Computed values

Na4MgGe2Se6 (C2) | GGA-PBEsol | formation energy -0.87 eV per atom
MgLa4Cu (P4/mmm) | HSE (remark: doubtful: it includes the strain energy of another functional's geometry) | formation energy -0.07 eV per atom
Nb2CSTe (P3m1), nanosheet, 1 ML | optB88-vdW (remark: doubtful: it includes the strain energy of another functional's geometry) | formation energy -0.75 eV per atom
Zr3Co2PtAl3 (P-62m) | r²SCAN | formation energy -0.71 eV per atom
BaCaCuO3 (C2/m) | r²SCAN+D3(BJ)-ATM | formation energy -2.31 eV per atom
Zn3Cd2S4Se (P1) | GGA-PBEsol | formation energy -0.72 eV per atom
LiAuHg4In2S8 (Pm) | MACE-MPA-0 (machine-learned potential) | formation energy -0.38 eV per atom
Ga2SSeTe (Cm) | r²SCAN | formation energy -0.60 eV per atom
LiCu2TaSe2S2 (P2) | HSE | formation energy -0.89 eV per atom
MgZrO3 (I4/mcm) | HSE | formation energy -2.90 eV per atom
Hg3S2Se (Cmc2_1) | GGA-PBEsol | formation energy -0.20 eV per atom
Tl2MnSiSe4 (I-42m) | GGA-PBEsol (remark: not the ground state) | formation energy -0.40 eV per atom
Sr2SnSbP (Cm) | r²SCAN | formation energy -0.90 eV per atom
Ca4AgCuN2 (Amm2) | GGA-PBEsol | formation energy -0.58 eV per atom
IrP2 (P2_1/c) | DFT-LDA | formation energy -0.80 eV per atom
BaNbP2O8 (P-3m1) | r²SCAN | formation energy -2.76 eV per atom
CaZnCl4 (I41/a) | GGA-PBEsol | formation energy -1.79 eV per atom
Ca3RhCu (Pmmn) | GGA-PBEsol | formation energy -0.19 eV per atom
BaMgBiH (P4/nmm) | r²SCAN+SOC (remark: doubtful: it includes the strain energy of another functional's geometry) | formation energy -0.77 eV per atom
MoWVSnS8 (Cm) | r²SCAN+D3(BJ) | formation energy -0.76 eV per atom
Ti8ZnSb2 (C2/m) | HSE (remark: doubtful: it includes the strain energy of another functional's geometry) | formation energy -0.26 eV per atom
LaYNi4Sn2 (P-6m2) | vdW-DF2 (remark: doubtful: it includes the strain energy of another functional's geometry) | formation energy -0.38 eV per atom
Zn3HgSe4 (Cm) | GGA-PBEsol | formation energy -0.53 eV per atom
Ca8Pd6CuAg (Fmm2) | SOGGA (remark: doubtful: it includes the strain energy of another functional's geometry) | formation energy -0.45 eV per atom